Calculated properties

DFT (LDA) predicts that C12H8Br2AuN4 (No. 2) has a volume of 11 Å³ per atom.